First-principles data

Formula, Space group, System, Method, Remark, Result
MoSiO5, P4/n, -, r2SCAN+U+rVV10, -, formation energy -2.30 eV per atom
Sr3Cu2Sn2P4, R-3m, -, "a learned potential, on slabs that it relaxed and DFT didn't", -, "mean surface energy of the equilibrium shape, from slabs that a learned potential relaxed and DFT didn't 0.55 J/m²; share of the equilibrium shape on its main form of face, from slabs that a learned potential relaxed and DFT didn't 51 %; flatness of the equilibrium shape, from slabs that a learned potential relaxed and DFT didn't 2.28; elongation of the equilibrium shape, from slabs that a learned potential relaxed and DFT didn't 1; sphericity of the equilibrium shape, from slabs that a learned potential relaxed and DFT didn't 0.78"
Co2NbSi2V, "P-4m2, #115", -, r2SCAN, -, theoretical band gap 0.73 eV
Cu2S7Th3, "P63, #173", -, r2SCAN, -, bulk modulus 87 GPa
Cd2P5, F-43m, (211) surface, r2SCAN, may be polar, surface energy 0.71 J/m²
Nb2O9RhSr2Tl, "P-3m1, #164", -, r2SCAN, -, bulk modulus 185 GPa
Ni5Be6, Immm, -, r2SCAN, -, magnetic moment 0.00 μB per atom
O3RhSc, "Ibca, #73", -, HSEsol, -, magnetic moment 0.00 μB per atom
Ra3(AsO4)2, P-3, -, r2SCAN, -, volume 22.5 Å³ per atom
AgMg2RhSb2, "P-4m2, #115", -, r2SCAN+rVV10, -, shear modulus 33 GPa; Young's modulus 87 GPa
Sn3Ti, "P42/mnm, #136", -, PBEsol, -, shear modulus 35 GPa; Young's modulus 91 GPa
B4O8Si, "I-4, #82", -, HSE06, -, formation energy -2.56 eV per atom
Ca2MgMoO6, P21/c, -, PBEsol, -, density 4.32 g/cm³; energy above competing phases -4 meV/atom
B2O2S2Sr, "Pbcn, #60", -, r2SCAN, -, volume 18.3 Å³ per atom
BeMg3S4, "I-42m, #121", -, HSE06, -, formation energy -1.44 eV per atom
Ag2KS4Sb, "I-42m, #121", -, r2SCAN+rVV10, -, theoretical least direct gap 1.32 eV
AcLiMo6S2Se6, "P1, #1", -, r2SCAN+rVV10, -, density 6.97 g/cm³; energy above competing phases 13 meV/atom; cohesive energy 4.98 eV/atom
As2Ca3CdS2Zn, "P2/m, #10", point defect v(S)×, r2SCAN+rVV10, -, change of the net moment by a vacancy 0.00 μB
Cu5La6Sb8(111) surface, "P2221, #17", -, r2SCAN, -, surface energy 0.97 J/m²
C3Li2Mg, "P-4n2, #118", -, r2SCAN, or more, hole mass in the heaviest direction 50 mₑ
CuP15, "P-1, #2", spin-unpolarized, r2SCAN, -, formation energy -0.05 eV per atom
cobalt blue (Al2CoO4), -, point defect v(O)×, r2SCAN+U, -, change of the net moment by a vacancy 0.00 μB
BGe2Ni10Te3, "Amm2, #38", -, r2SCAN, -, volume 16.2 Å³ per atom
KNa3Ba2O4, P21/m, -, r2SCAN+rVV10, -, volume 17.7 Å³ per atom